DFT results

PtSeTe in No. 156, under uniaxial strain of +1.2% in the [11-20] direction
functional: DFT-PBEsol
average DOS within approximately ±0.2 eV of the Fermi level: 0.332 states/eV per atom
strain-induced change in total energy: 1.165 meV per atom
uniaxial stress (tension positive): 1.488 GPa